DFT results

reaction MoHCp(CO)* → MoCp(CO)* + H* on Mo(110) by r²SCAN+rVV10//rev-vdW-DF2 (remark: this method puts whole depositions too far uphill; close to its periodic image, so may depend on the cell's size) => reaction energy (each species adsorbed separately) 0.08 eV
bond scission of adsorbed SiCl2 that gives SiCl* and Cl* on rhodium (211) by r²SCAN+rVV10//rev-vdW-DF2 (remark: not checked against measurements; the slab's lower magnetic state isn't used) => reaction energy (each species adsorbed separately) -1.34 eV
surface reaction SiH3F_ads → SiH2F_ads + H_ads on CoSi(100), Co/Si termination by r²SCAN+rVV10//rev-vdW-DF2 (remark: not checked against measurements; the slab's lower magnetic state isn't used) => reaction energy (each species adsorbed separately) -0.51 eV
dissociation of adsorbed AlH2(N(CH3)2) into adsorbed AlH(N(CH3)2) and an adsorbed H atom on the Al-terminated (110) surface of Al3Ta by rev-vdW-DF2 (remark: this method puts whole depositions too far uphill) => reaction energy (each species adsorbed separately) 0.67 eV
silanol-terminated SiO2(101) in the α-cristobalite structure, αOH = 4.9 OH/nm² (single silanols only), reaction O-AlMe(OiPr)* → O-AlMe(OH)* + MeCH=CH2 (alkene elimination; following O-H* + AlMe2(OiPr) → O-AlMe(OiPr)* + CH4; the grafted Al is bonded to one O and one OH of the surface), surface cell area 1.63 nm² by r²SCAN+rVV10 (remark: not checked against measurements) => reaction energy (to the separated products) 1.50 eV, reaction energy (to the separated products, at the best site found) 0.94 eV, reaction energy (to the adsorbed products, before desorption) 0.96 eV, desorption energy of the gaseous product 0.54 eV
reaction NH3* + O* → NH2* + OH* on the Cu(111) surface by optB88-vdW//rev-vdW-DF2 (remark: not checked against measurements) => reaction energy (each species adsorbed separately) -0.01 eV
reaction Co(Me-amd)* + O* → Co(CH3NC(CH3)NCH2)* + OH* on Co(0001), Me-amd: N,N'-dimethylacetamidinate by r²SCAN+rVV10//rev-vdW-DF2 (remark: this method puts whole depositions too far uphill) => reaction energy (each species adsorbed separately) -0.27 eV
cleavage of hydrogen from surface-bound NH2, with NH and H both staying adsorbed, on θ-CuAl2(001) terminated by aluminum by RPBE//rev-vdW-DF2 (remark: not checked against measurements) => reaction energy (each species adsorbed separately) -0.14 eV
Si(100)-(2×1), with one H on each dimer atom, reaction Ru(chd)(CO)3 → Ru(chd)(CO)2* + CO (Ru(chd)(CO)3 = tricarbonyl(1,3-cyclohexadiene)ruthenium), 1.18 nm² cell by HSE06-D3(BJ)//r²SCAN+rVV10 (remark: not checked against measurements) => reaction energy (from the separated reactants to the adsorbed products) 0.06 eV, reaction energy (from the separated reactants to the separated products) 0.24 eV, desorption energy of the gaseous product 0.18 eV
the reaction Ti(C6H6)2* → Ti(cyclo[CCHCHCHCHCH])(C6H6)* + H* on Al-terminated γ-TiAl(110) by optB88-vdW//rev-vdW-DF2 (remark: this method puts whole depositions too far uphill) => reaction energy (each species adsorbed separately) -1.12 eV
non-crystalline Al2O3 with 7.2 surface OH groups per square nanometer, reaction [C2H5O]* + MoOCl4 → Cl* + [C2H5O]MoOCl3 at a full inhibitor layer of ethanol (bound by EtOH + OH* → C2H5O* + H2O; 5.4 per nm²), 1.11 nm² surface unit cell by HSE06-D3(BJ)//r²SCAN+rVV10 (remark: not checked against measurements; one patch of a glass that a learned potential made; the slab has a lower form) => reaction energy (from the separated reactants to the adsorbed products) -0.84 eV, reaction energy (from the separated reactants to the separated products) -0.60 eV
the reaction OBO* → BO* + O* on Ru(0001) by RPBE//rev-vdW-DF2 (remark: not checked against measurements) => reaction energy (each species adsorbed separately) 0.20 eV
the reaction SiN(C(CH3)(NCH3))(CH3)* → Me-amd* + Si* on Ru/Si-terminated CsCl-type RuSi(110), Me-amd: N,N'-dimethylacetamidinate by RPBE//rev-vdW-DF2 (remark: not checked against measurements) => reaction energy (each species adsorbed separately) 0.36 eV
reaction Al(N(CH3)2)(C2H5)2* → Al(N(CH3)2)(C2H5)* + C2H5* on Al/Sc-terminated Al3Sc(111) by optB88-vdW//rev-vdW-DF2 (remark: this method puts whole depositions too far uphill) => reaction energy (each species adsorbed separately) -0.07 eV
the reaction AlH(N(CH3)2)* → AlH* + N(CH3)2* on Al-terminated Al3Ti(110) by RPBE//rev-vdW-DF2 (remark: this method puts whole depositions too far uphill) => reaction energy (each species adsorbed separately) 0.28 eV
reaction CH2CHCH* + O* → CH2CHC* + OH* on the Ir(211) surface by optB88-vdW//rev-vdW-DF2 (remark: not checked against measurements) => reaction energy (each species adsorbed separately) 0.12 eV